{"formula": "wurtzite GaN", "sg": "P63mc", "case": "Au on Ga's site, charge +1, 3 unpaired electrons, no free-carrier scattering, 1e20 defects/cm³, averaged over directions", "xc": "HSE06 (partly with r2SCAN force constants) + T-matrix and Boltzmann transport", "remark": "the same calculation in r2SCAN missed its lab check on dopants that give free carriers; the defect's scattering is probably a little low; leaves out scattering by the defect's spin or reorientation; from a small supercell, whose images affect the defect strongly", "drop in κ_lat at T = 300 K [%]": 63, "defect-induced thermal resistivity at 300 K [m K/kW]": 7.1}
{"formula": "diamond (C)", "case": "point defect La(C), q = +1, n_def = 1 × 10²⁰ cm⁻³, no scattering by free carriers", "xc": "HSE06 (partly with r2SCAN force constants) + T-matrix and Boltzmann transport", "remark": "the same calculation in r2SCAN missed its lab check on dopants that give free carriers; from a small supercell, whose images affect the defect strongly", "drop in κ_lat at T = 300 K [%]": 85, "defect-induced thermal resistivity at 300 K [m K/kW]": 2.1}
{"formula": "corundum (Al₂O₃)", "case": "point defect Ba(Al), charge state -1, off-center Ba, free-carrier scattering neglected, defect concentration 1×10²⁰ cm⁻³, directionally averaged", "xc": "r2SCAN + T-matrix and Boltzmann transport", "remark": "this method missed its lab check on dopants that give free carriers; the defect's scattering is probably a little low", "drop in κ_lat at T = 300 K [%]": 35, "defect-induced thermal resistivity at 300 K [m K/kW]": 13}
{"formula": "ZnInGaO₄", "sg": "R3m", "case": "point defect Sb(Ga), ordered model, q = 0, defect density 1e20 cm⁻³, orientational average", "xc": "HSE06 (partly with r2SCAN force constants) + T-matrix and Boltzmann transport", "remark": "the same calculation in r2SCAN missed its lab check; the real, disordered material conducts heat much less well; probably a little high, from the phonon mesh", "drop in κ_lat at T = 300 K [%]": 35, "defect-induced thermal resistivity at 300 K [m K/kW]": 21}
{"formula": "4H-SiC", "case": "point defect Al(C), polytype 4H, C h-site, defect charge +1, spin 2S = 2, no carrier-phonon scattering, N_def = 1×10²⁰ cm⁻³, orientational average", "xc": "PBEsol (partly with r2SCAN force constants) + T-matrix and Boltzmann transport", "remark": "the same calculation in r2SCAN missed its lab check on dopants that give free carriers; the defect's scattering is probably a little low; leaves out scattering by the defect's spin or reorientation; from a small supercell, whose images affect the defect strongly; sensitive to a small gap between the defect's levels", "drop in κ_lat at T = 300 K [%]": 67, "defect-induced thermal resistivity at 300 K [m K/kW]": 4.8}
{"formula": "diamond cubic Si", "sg": "Fd-3m", "case": "interstitial Ti, charge +1, 3 unpaired electrons, no free-carrier scattering, 1e20 defects/cm³", "xc": "PBEsol (partly with r2SCAN force constants) + T-matrix and Boltzmann transport", "remark": "the same calculation in r2SCAN missed its lab check on dopants that give free carriers; leaves out scattering by the defect's spin or reorientation", "drop in κ_lat at T = 300 K [%]": 37, "defect-induced thermal resistivity at 300 K [m K/kW]": 4.5}
{"formula": "alpha-Ge", "case": "point defect Al(Ge), q = -1, n_def = 1 × 10²⁰ cm⁻³, no scattering by free carriers", "xc": "PBEsol (partly with r2SCAN force constants) + T-matrix and Boltzmann transport", "remark": "the same calculation in r2SCAN missed its lab check on dopants that give free carriers; the host's gap nearly or wholly closes in this functional", "drop in κ_lat at T = 300 K [%]": 15, "defect-induced thermal resistivity at 300 K [m K/kW]": 3.6}
{"formula": "monoclinic Ga₂O₃", "case": "point defect N(O), 3-coordinated O site shared by two Ga tetrahedra, net charge +1, nitrogen shifted off the lattice site, phonon–carrier scattering omitted, N_defect = 1×10^20 cm^-3, orientation-averaged", "xc": "HSE06 (partly with r2SCAN force constants) + T-matrix and Boltzmann transport", "remark": "the same calculation in r2SCAN missed its lab check on dopants that give free carriers; the defect's scattering is probably a little low; probably a little high, from the phonon mesh", "drop in κ_lat at T = 300 K [%]": 9.3, "defect-induced thermal resistivity at 300 K [m K/kW]": 6.3}
{"formula": "cubic In₂O₃", "case": "point defect P(O), q = +5, P relaxed into a vacancy–P_i-like complex, phonon–electron scattering omitted, n_def = 1 × 10^20 cm^-3", "xc": "HSE06 (partly with r2SCAN force constants) + T-matrix and Boltzmann transport", "remark": "the same calculation in r2SCAN missed its lab check on dopants that give free carriers; the defect's scattering is probably a little low; may not be converged in the phonon mesh; rough, as an atom is too loosely held to be harmonic", "drop in κ_lat at T = 300 K [%]": 55, "defect-induced thermal resistivity at 300 K [m K/kW]": 97}
{"formula": "zinc-blende BP", "sg": "F4̄3m", "case": "point defect H(P), 1 x 10^20 uncharged defects per cm³, hydrogen relaxed away from the ideal site", "xc": "r2SCAN + T-matrix and Boltzmann transport", "remark": "this method missed its lab check", "drop in κ_lat at T = 300 K [%]": 68, "defect-induced thermal resistivity at 300 K [m K/kW]": 4.4}
{"formula": "wurtzite AlN", "case": "point defect Mnᵢ, charge state +1, free-carrier scattering neglected, defect concentration 1 × 10²⁰ cm⁻³, directionally averaged", "xc": "PBEsol (partly with r2SCAN force constants) + T-matrix and Boltzmann transport", "remark": "the same calculation in r2SCAN missed its lab check on dopants that give free carriers; the defect's scattering is probably a little low", "drop in κ_lat at T = 300 K [%]": 47, "defect-induced thermal resistivity at 300 K [m K/kW]": 2.8}
{"formula": "rock-salt MgO", "case": "point defect C(O), charge state 0, 2 unpaired spins, defect concentration 1e20 cm⁻³", "xc": "r2SCAN + T-matrix and Boltzmann transport", "remark": "this method missed its lab check; leaves out scattering by the defect's spin or reorientation; the change in the bonds probably reaches beyond the atoms calculated", "drop in κ_lat at T = 300 K [%]": 16, "defect-induced thermal resistivity at 300 K [m K/kW]": 3.7}
{"formula": "cubic BAs", "sg": "F4̄3m", "case": "point defect Liᵢ, q = +1, n_def = 1 × 10²⁰ cm⁻³, no scattering by free carriers", "xc": "HSE06 (partly with r2SCAN force constants) + T-matrix and Boltzmann transport", "remark": "the same calculation in r2SCAN missed its lab check on dopants that give free carriers", "drop in κ_lat at T = 300 K [%]": 79, "defect-induced thermal resistivity at 300 K [m K/kW]": 2.3}
{"formula": "ZB GaAs", "case": "point defect Na(Ga), q = -2, n_def = 1 × 10²⁰ cm⁻³, no scattering by free carriers", "xc": "r2SCAN + T-matrix and Boltzmann transport", "remark": "this method missed its lab check on dopants that give free carriers; the defect's scattering is probably a little low", "drop in κ_lat at T = 300 K [%]": 54, "defect-induced thermal resistivity at 300 K [m K/kW]": 28}
{"formula": "zinc-blende AlAs", "sg": "F4̄3m", "case": "point defect Sn(As), q = -1, n_def = 1 × 10²⁰ cm⁻³, no scattering by free carriers", "xc": "r2SCAN + T-matrix and Boltzmann transport", "remark": "this method missed its lab check on dopants that give free carriers; the defect's scattering is probably a little low", "drop in κ_lat at T = 300 K [%]": 56, "defect-induced thermal resistivity at 300 K [m K/kW]": 13}
{"formula": "monoclinic HfO2", "sg": "P21/c", "case": "Mg on Hf's site, charge -2, no free-carrier scattering, 1e20 defects/cm³, averaged over directions", "xc": "r2SCAN + T-matrix and Boltzmann transport", "remark": "this method missed its lab check on dopants that give free carriers; the defect's scattering is probably a little low; the host's anharmonic force constants fit less well than usual", "drop in κ_lat at T = 300 K [%]": 16, "defect-induced thermal resistivity at 300 K [m K/kW]": 15}
{"formula": "cubic BN", "case": "point defect Co(B), defect charge -1, spin moment 3 μB, concentration 1·10²⁰ cm⁻³, neglecting scattering by free electrons and holes", "xc": "PBEsol (partly with r2SCAN force constants) + T-matrix and Boltzmann transport", "remark": "the same calculation in r2SCAN missed its lab check on dopants that give free carriers; the defect's scattering is probably a little low; leaves out scattering by the defect's spin or reorientation", "drop in κ_lat at T = 300 K [%]": 59, "defect-induced thermal resistivity at 300 K [m K/kW]": 1.6}
{"formula": "beta-Si₃N₄", "case": "vanadium-on-Si substitution, q = -1, S = 2/2, n_def = 1×10²⁰ cm⁻³, without phonon–carrier scattering, orientational average", "xc": "PBEsol (partly with r2SCAN force constants) + T-matrix and Boltzmann transport", "remark": "the same calculation in r2SCAN missed its lab check on dopants that give free carriers; the defect's scattering is probably a little low; leaves out scattering by the defect's spin or reorientation; this method makes the pure crystal's conductivity far too high; a defect's relative effect may be much too large", "drop in κ_lat at T = 300 K [%]": 58}